a (31-40) grain boundary in Ru with S in hole 1 and O in hole 3 was studied in r2SCAN (CP2K, on a learned potential's structure, mesh ang: 28, transmission mesh ang: 130), where its specific resistance AR equals 1.006 fΩ m². Within r²SCAN, a 3-fold supercell of the rhodium Σ = 19 (331) grain boundary (form II) with H occupying interstice 2 and O in place of the tightly packed host atom is found to have an average segregation energy per defect of -0.54 eV, a grain boundary energy (GBE) of 1.03 J m-2, an excess volume per unit grain boundary area of 0.569 Å and a specific resistance AR of 0.545 fΩ m². the second form of the Σ = 27 (115) CSL boundary in copper with sulfur inserted in cavity no. 3 was studied in r2SCAN (CP2K, on a learned potential's structure, transmission mesh ang: 130), where its specific resistance AR equals 0.656 fΩ m². Si hopping along Si¹⁺-O-Si⁴⁺ at a Si(110)/SiO2 interface, model A (across 8: Si-O-Si 135°) at -0.1% strain was studied in r2SCAN (VASP, relaxed, force limit: 0.015), where its migration barrier height ΔE<sub>m</sub> equals 1.90 eV. Within r2SCAN (our DFT code, on VASP's structure), the As-for-Si substitution at plane 3, site 1 (4-fold coordinated by Si) in a-Mo<sub>0.33</sub>Si<sub>0.67</sub>-on-Si contact sample 1 is found to have an impurity segregation energy from the bulk of -0.46 eV and a change in electron Schottky barrier height of -0.434 eV. Within ωB97M-V (Psi4), H<sub>3</sub>Si–SiH<sub>3</sub> bond insertion by SiF(OH) is found to have a ΔE of reaction of -91.51 kJ/mol. O on Al/Mg/Al(111) (ε = +7.5%) was studied in the mean of r2SCAN and BEEF-vdW, where its ΔE<sub>ads</sub>(O, θ = 1/4 ML) equals -4.44 eV, its ΔE<sub>ads</sub>(O, 1/4 → 1/2 ML) equals -4.74 eV and its energy of surface–subsurface layer interchange in the presence of chemisorbed O equals -0.046 eV per atom. the Ru(11-21) GB with O_i at site 3 was studied in r²SCAN, where its average segregation energy per defect equals -0.87 eV, its grain boundary energy (GBE) equals 0.36 J m-2, its excess volume per unit grain boundary area equals 0.446 Å and its specific resistance AR equals 0.761 fΩ m². a Σ11(113) grain boundary in Ir with P for its roomy atom, in a 2-fold cell was studied in LDA (Quantum ESPRESSO, on a learned potential's structure, mesh ang: 32), where its average segregation energy per defect equals -0.52 eV. P hopping along Si²⁺-O-Si⁴⁺ at a Si(001)/SiO2 interface, model B (across 27: Si-O-Si 157°) with charge +1 was studied in HSE06, where its hop reaction energy (E<sub>FS</sub> − E<sub>IS</sub>) equals 0.580 eV. Within r²SCAN, the Σ13(134) boundary of Rh with S occupying interstitial position 3 is found to have an average segregation energy per defect of -2.60 eV, a grain boundary energy (GBE) of 0.48 J m-2, an excess volume per unit grain boundary area of 0.606 Å and a specific resistance AR of 0.442 fΩ m². Within r²SCAN, Sn for Si in the film (site 4, with 7 Ti and 3 Si as neighbours) at a contact of amorphous Ti0.50Si0.50 on Si, sample 3 is found to have a dopant-induced volume change of 8.83 Å^3, a residual energy (dopant removed) of 0.0028 eV and an unrecovered volume change after removing the dopant (magnitude) of 0.15 Å^3. B hopping along Si²⁺-O-Si⁴⁺ at a Si(001)/SiO2 interface, model B (across 20: Si-O-Si 149°) with charge +1 was studied in r2SCAN (VASP, on a learned potential's structure), where its migration barrier height ΔE<sub>m</sub> equals 0.8 eV. Within HSE06 (our DFT code, on a learned potential's structure, coarse mesh), a Σ9(114) grain boundary in W with its roomy atom taken out is found to have an average segregation energy per defect of -3.82 eV. Within r2SCAN (VASP, unrelaxed, cells: 2), P for Si in plane 5 (site 3, with 4 Si as neighbours) at a contact of amorphous Ti0.50(Si,Ge)0.50 on Si0.5Ge0.5, wide sample 4 is found to have an impurity segregation energy from the bulk of -0.5 eV and a change in electron Schottky barrier height of -0.350 eV. phosphorus incorporated in the film on the germanium site surrounded by 5 titanium and 2 germanium atoms (site 3) in sample 1 of germanium contacted with amorphous Ti<sub>0.50</sub>Ge<sub>0.50</sub> was studied in r2SCAN (VASP, unrelaxed, k points: 4), where its impurity segregation energy from the bulk equals -1.01 eV and its change in electron Schottky barrier height equals -0.027 eV. chemisorbed oxygen on Re(0001) with -1% lattice strain was studied in r2SCAN (our DFT code, four layers), where its ΔE<sub>ads</sub>(O, θ = 1/4 ML) equals -3.76 eV and its frequency of the oxygen vibration normal to the surface at 1/4 ML coverage equals 550 cm⁻¹. Within r2SCAN (PySCF, basis: jun-cc-pV(Q+d)Z), the insertion of AlH into H3Si-NH2 is found to have a well depth of the reactant complex of 64.70 kJ/mol. Within r²SCAN, As for Si in the film (site 1, with 2 Ti and 2 Si as neighbours) at a contact of amorphous Ti0.50Si0.50 on Si, wide sample 9 is found to have a dopant-induced volume change of 1.06 Å^3, a residual energy (dopant removed) of 0.0025 eV and an unrecovered volume change after removing the dopant (magnitude) of 0.89 Å^3. the B-for-Si substitution at plane 2, site 1 (4-fold coordinated by Si) in a-Ti<sub>0.50</sub>Si<sub>0.50</sub>-on-Si contact sample 14 was studied in HSE06 (our DFT code, unrelaxed, k points: 2), where its impurity segregation energy from the bulk equals -0.95 eV and its change in electron Schottky barrier height equals 0.221 eV. Within HSE06+SOC, B for Ge in plane 2 (site 2, with 2 Ge and 2 Si as neighbours) at a contact of amorphous Ti0.62(Si,Ge)0.38 on Si0.5Ge0.5, sample 1 is found to have an impurity segregation energy from the bulk of -0.35 eV and a change in electron Schottky barrier height of 0.240 eV. H<sub>3</sub>Si–OH bond insertion by GaH was studied in CCSD(T) (PySCF, basis: cc-pV(T+d)Z), where its well depth of the reactant complex equals 18.50 kJ/mol. Within r2SCAN (VASP, relaxed), P for Si in the film (site 9, with 6 Ti and 3 Si as neighbours) at a contact of amorphous Ti0.50Si0.50 on Si, sample 1 is found to have an impurity segregation energy from the bulk of -1.00 eV, a change in electron Schottky barrier height of 0.04 eV and a dopant-induced volume change of -0.0684 Å^3. Within the mean of r2SCAN and BEEF-vdW, O on Mo(110) exposed to 30 L O<sub>2</sub> at 400 K is found to have an E<sub>ad</sub> of the most recently adsorbed O atoms of -3.22 eV and an adsorption energy averaged over all adsorbed O atoms of -3.89 eV.